- La8Al2Ge [C2/m, #12]: rMS-RPBEl calculated band gap 0.00 eV
- Ba2CdSb2 [Cmc21, #36], neutral vacant Ba site (7-fold site), calculated in a cell of 30 atoms: r2SCAN+rVV10 calculated widest gap near the Fermi level 0.834 eV, calculated gap between filled and empty levels 0.000 eV